Simulation summary

## Si2CN4 (Aea2), Ta on Si's site
r2SCAN results
minimum Ta–N interatomic distance in charge state +1: 1.91 Å
displacement of Ta from the lattice site in charge state +1: 0.15 Å
minimum Ta–N interatomic distance in charge state 0: 1.98 Å
displacement of Ta from the lattice site in charge state 0: 0.27 Å
minimum Ta–N interatomic distance in charge state -1: 1.82 Å
displacement of Ta from the lattice site in charge state -1: 0.28 Å